DFT results

Q: What does r²SCAN give for IrCoNiSi6 (I4mm)?
A: The electronic DOS in a window of about ±0.2 eV centered on the Fermi energy is 0.273 states/eV per atom.

Q: What does r²SCAN give for Ag5CuSn2 (Pmm2) (-1% uniaxial strain along [010])?
A: The electronic DOS in a window of about ±0.2 eV centered on the Fermi energy is 0.264 states/eV per atom, the strain energy is 0.519 meV per atom and the longitudinal stress in uniaxial tension (+) or compression (−) is -0.798 GPa.

Q: What does LDA give for WMoGe2Si2 (P4mm, No. 99)?
A: The electronic DOS in a window of about ±0.2 eV centered on the Fermi energy is 0.154 states/eV per atom.

Q: What does PBEsol give for MoSiC2 (P3m1, No. 156) (+1.5% uniaxial strain along [0001])?
A: The electronic DOS in a window of about ±0.2 eV centered on the Fermi energy is 0.294 states/eV per atom, the mean Fermi velocity ⟨v_F⟩ is 3.764 10⁵ m/s, the strain energy is 3.227 meV per atom and the longitudinal stress in uniaxial tension (+) or compression (−) is 5.828 GPa.